hexagonal SnAl₂Au₂ (P6₃/mmc), pH: 0 | RPBE | electrosorption potential of H in RPBE: -0.54 V | electrosorption valency γ_H calculated with the RPBE functional: 1 | electrode potential for OH adsorption calculated with RPBE: 0.41 V | RPBE electrosorption valence of OH: -0.90